Simulation summary

At the PW6B95-D3(BJ)//ωB97X-D3(BJ) level, the homogeneous gas reaction in which Ga(CH<sub>3</sub>)F<sub>2</sub> and Al(CH<sub>3</sub>)<sub>3</sub> swap ligands to yield Ga(CH<sub>3</sub>)<sub>2</sub>F and Al(CH<sub>3</sub>)<sub>2</sub>F (remark: not checked against measurements) shows a reaction enthalpy ΔH<sub>r</sub> (298 K) of -98.6 kJ mol⁻¹.

According to PBEsol ΔSCF on HSE06 geometries, an O atom (bonded to 1 Si at 1.62 Å and 1 As at 1.90 Å with an angle of 119°; bonded to the added As; 0.8 Å into the amorphous Si3N4 from the interface) at a Si dangling bond (backed by two N and one O) with As in place of the Si (charge -2; at the interface) in a stack of SiO2 on Si3N4 (remark: atoms' shifts narrowly missed their lab check; one small model of the interface) has an O 1s core-level shift (CLS) referenced to the same atom in the defect-free cell of -2.47 eV, an O 1s core-level shift in the initial-state approximation, with respect to the same atom in the absence of the defect of -1.85 eV and a screening part of the defect-induced O 1s core-level shift (same atom, with vs. without the defect) of -0.62 eV.

At the rev-vdW-DF2 on r2SCAN+rVV10 geometries level, the reaction In-O + H2 → In-H + H-O of one molecule with one In-O bond in amorphous In<sub>2</sub>O<sub>3</sub> network (for a single typical 2.24 Å bond, target In 6-fold coordinated by O, leaving O 4-fold by In at 97°, 99° and 111° to the bond) (remark: the same calculation in r2SCAN+rVV10 missed its lab check on reaction energies; a learned potential made the glass; other bonds change too; the search is unsure in glasses with a metal; reducing the cations instead may be far more favourable) shows an overall reaction energy from the free gas molecule and guest-free glass to the product (negative if downhill) of 0.85 eV.

At the LAK ΔSCF on r2SCAN geometries level, an O atom (neighbours Ga at 1.91 Å (which has 4 O), Zn at 1.98 Å (4 O), In at 2.12 Å (6 O), In at 2.24 Å (5 O)) in amorphous multicomponent oxide with In, Ga and Zn cations in a mole ratio of 1:4:1 (defect-free quenched configuration #7) (remark: not checked against measurements; a learned potential made the glass) shows an O 1s core-level binding energy shift relative to the O average in the defect-free film of 0.40 eV.

At the r²SCAN level, Cl at the Σ3 [1-10] symmetric tilt grain boundary with (111) boundary plane in bcc W (interstitial segregant, 2.87 atoms/nm² of boundary) (remark: the solute changed the boundary's structure) shows a shortest Cl-W contact of 2.33 Å, a Bader-analysis charge state of the chlorine solute (negative = electrons gained) of -0.98 e and a normal expansion relative to the clean grain boundary of 0.30 Å.

At the RPBE at r2SCAN's lattice level, a Zn<sub>Ga</sub>-F<sub>i</sub> pair in wurtzite gallium(III) nitride (charge -1, Cs symmetry, local vibrational mode: the 2nd highest of 6, mostly of atoms other than the defect's F) (remark: may lie within the host's longitudinal optical band) shows a harmonic vibrational frequency of 740 cm-1.

At the HSE06 on r2SCAN geometries level, an O atom (bonded to 1 In and 3 Zn; 2.88 Å from the defect) at interstitial H (charge -1; as H on metal; nearest metals Zn at 1.6 Å, In at 1.9 Å, Zn at 2.7 Å, Zn at 3.0 Å and Zn at 3.1 Å) in amorphous InZnO_x (In/Zn = 1/3) (remark: such values missed their lab check; a learned potential made the glass; usually not the lowest form at this charge) shows an oxygen-17 quadrupolar coupling C_Q of 2.22 MHz.

At the r2SCAN ΔSCF on r2SCAN+rVV10 geometries level, a C atom (bonded to 2 H, C and P) of intact adsorbed BuPO3H2 on Ru(0001) with a quarter monolayer of atomic oxygen adsorbed at hcp hollows in a (2×2) arrangement (0.57 nm⁻² coverage) (remark: its lab check passed, but had no case like this) shows an E<sub>B</sub>(C 1s) (E<sub>F</sub> = 0, calibrated to one experimental line) of 285.09 eV.

At the LC-ωPBE-D3(BJ)/SMD//B3LYP-D4 level, oxidation of the Ge-H bond of GeH<sub>2</sub>(GeH<sub>3</sub>)-H (Ge cluster model) by H<sub>2</sub>O<sub>2</sub>(aq) with HCl(aq) (3 extra waters included explicitly, relative to the preassociated etchant at 1 M, single-step oxidation path) (remark: this method missed its lab check; B3LYP-D4 and ωB97M-V disagree, so the saddle may be misplaced; ωB97M-V's barriers for Ge and SiGe are far above those from measured etch rates) shows a largest free energy barrier at 25 °C measured from the reactants or any preceding minimum of 149.3 kJ mol⁻¹ and a decadic logarithm of the Eyring–Polanyi rate per bond in s⁻¹ at 25 °C with the pre-formed etchant complex at 1 mol dm⁻³ of -13.4.

At the rev-vdW-DF2 level, WCl5 adsorbed on bare Ta(110) (coverage 0.81 per nm², intact) (remark: at best metastable, as a reacted form is lower in r2SCAN+rVV10) shows a shortest bond from adsorbate W to surface Ta of 2.64 Å.

At the r2SCAN+rVV10 level, antipolar orthorhombic (Pbca) HfO<sub>2</sub> where Ca occupies 3.12% of the cation sites and the O sublattice has 1.56% compensating and 3.12% uncompensated vacancies (σ = 0, single SQS configuration, Hf<sub>31</sub>CaO<sub>61</sub>) shows an effective coordination number of calcium of 6.0, a mean bond length at Ca sites of 2.296 Å, an effective coordination number of hafnium of 6.5, a mean bond length at Hf sites of 2.127 Å, an effective coordination number of oxygen of 3.4 and a mean bond length at O sites of 2.129 Å.

At the RPBE//rev-vdW-DF2 level, the dissociation of adsorbed SiH<sub>3</sub>N(CH<sub>3</sub>)<sub>2</sub> into adsorbed SiH<sub>2</sub>N(CH<sub>3</sub>)<sub>2</sub> and H on Br-covered, Si-terminated tetragonal MoSi<sub>2</sub>(112) (6.5 Br nm⁻²) (lateral cell area: 1.24 nm²) (remark: the surface itself rearranges; the layer rearranges into a higher form than its reference, and a lower one may exist; the layer has a lower arrangement that the search missed; the reactant is unbound in this method, so this means little) shows an E<sub>TS</sub> − E<sub>IS</sub>, with the adsorbed reactant as initial state of 0.35 eV.

According to HSE06 on r2SCAN geometries, a Zn atom (bonded to 5 O; to 3 O without the defect; 2.26 Å from the defect) at an O vacancy with one H 4.6 Å away (charge +1; as H on metal; the missing O was bonded to 1 In and 3 Zn; the metals nearest to the vacant site are Zn at 1.9 Å, Zn at 2.3 Å, In at 2.6 Å, Zn at 2.9 Å and Ga at 3.2 Å) in amorphous InGaZnO4 (cooled at 270 K/ps) (remark: such values missed their lab check; a learned potential made the glass; includes a lasting rearrangement of the glass) has an electric quadrupole interaction constant C_Q(⁶⁷Zn) of 28.6 MHz.

According to rev-vdW-DF2//r2SCAN+rVV10, the ligand transfer F* + SiCl(CH3)3 → Cl* + SiF(CH3)3, which hands Cl to a top Mg atom (originally bonded to 5 F) on MgF2(110) (1.58 nm² cell) (remark: r2SCAN+rVV10 missed its lab check on barriers) has an activation barrier relative to the adsorbed state of 0.90 eV, a TS energy relative to separated reactants of 0.05 eV and an E<sub>a</sub>,rev (from the adsorbed products) of 0.50 eV.

At the r²SCAN level, vacancy-mediated Zn diffusion in zirconium monocarbide (space group Fm-3m) (replacing carbon, with a carbon-site vacancy as its partner) (remark: not checked against measurements; activation energies built on it missed their lab check) shows a migration energy for three-dimensional diffusion of 3.26 eV and an energy of the highest solute–vacancy exchange transition state above the lowest-energy solute–vacancy pair of 1.62 eV.

At the HSE06-D3(BJ)//r2SCAN+rVV10 level, the etch step (*Ge)GeCl3 → *GeCl + GeCl2(g) (GeCl2 leaving; once the site has reacted with 2 HCl) on (2×1)-reconstructed Ge(100) surface with each dimer atom capped by a single H (1.28 nm² slab model) (remark: its k-points omit Γ, so the gap may be too wide) shows a calculated thin-slab bandgap (before the etch step, surface states included) of 1.83 eV, a highest occupied level of the slab relative to the vacuum level before reaction of -5.66 eV and a vacuum-aligned LUMO level of the starting slab of -3.83 eV.